Simulation summary

Within r2SCAN, Fr2RbK3H6 (Cm) is found to have a mean bond length at the K site for 6-fold coordination of 2.906 Å and a mean bond length at the Rb site for 6-fold coordination of 2.982 Å.

Within r2SCAN, monoclinic Tl₃K₂CsI₆ (Cm) is found to have a mean bond length at the K site for 6-fold coordination of 3.603 Å and a mean bond length at the Cs site for 6-fold coordination of 3.794 Å.

monoclinic KSbO₂ (C2/c) was studied in HSE06, where its mean bond length at the K site for 6-fold coordination equals 2.903 Å.